HSE06 gives Cs2LaYO4 in P2/m a density ρ of 5.864 g/cm^3, a mean distance to the closest neighbouring atom of 2.538 Å, an a-axis lattice constant of 6.312 Å, a lattice parameter b of 3.643 Å, a cell parameter along the c axis of 7.184 Å and a conventional-cell β of 107.1 deg. r2SCAN predicts that V$_{2}$Se$_{3}$ in R$\bar{3}$c (remark: not the ground state; doubtful) has a density ρ of 6.084 g/cm^3, a mean distance to the closest neighbouring atom of 2.476 Å, an a-axis lattice constant of 6.181 Å, a cell parameter along the c axis of 16.77 Å and an average of the 4 shortest interatomic distances from the Se site of 2.504 Å. r2SCAN gives CdBe$_{4}$Se$_{2}$Te$_{3}$ in R3m a density ρ of 5.040 g/cm^3, a mean distance to the closest neighbouring atom of 2.364 Å, an a-axis lattice constant of 3.993 Å, a cell parameter along the c axis of 49.33 Å and an average of the 4 shortest interatomic distances from the Be site of 2.410 Å. PBEsol gives GdZn$_{2}$ in Fd$\bar{3}$m (-1% strain applied along the [110] axis) a density ρ of 8.668 g/cm^3, a mean distance to the closest neighbouring atom of 2.835 Å, a shortest bond length from Zn to its first coordination sphere of 2.669 Å, a maximum distance from Zn to its first-shell neighbors of 2.702 Å and an average strain perpendicular to the loading direction of 0.257 %. HSE06 gives SnInCuTe$_{4}$ in I$\bar{4}$ a density ρ of 5.768 g/cm^3, a mean distance to the closest neighbouring atom of 2.679 Å, an a-axis lattice constant of 6.134 Å, a cell parameter along the c axis of 12.36 Å and an average of the 4 shortest interatomic distances from the Cu site of 2.632 Å. r2SCAN predicts that ordered Hg$_{0.75}$Cd$_{0.25}$S$_{0.5}$Se$_{0.5}$ in Cmm2 has a density ρ of 7.015 g/cm^3, a mean distance to the closest neighbouring atom of 2.592 Å, an a-axis lattice constant of 8.548 Å, a lattice parameter b of 8.556 Å, a cell parameter along the c axis of 6.060 Å and an average of the 4 shortest interatomic distances from the Cd site of 2.606 Å. r2SCAN predicts that TiV5C4 in P4/m has a density ρ of 6.157 g/cm^3, a mean distance to the closest neighbouring atom of 2.157 Å, an a-axis lattice constant of 5.678 Å, a cell parameter along the c axis of 2.934 Å and an average of the 4 shortest interatomic distances from the Ti site of 2.186 Å. PBEsol gives GdBa$_{2}$SbO$_{6}$ in P4/mmm (P4/mmm configuration, 67% heteroatomic pairs) a density ρ of 7.059 g/cm^3 and a mean distance to the closest neighbouring atom of 2.221 Å. Experimentally, GdBa2SbO6 (Fm-3m) has a density of 7.054 g/cm³.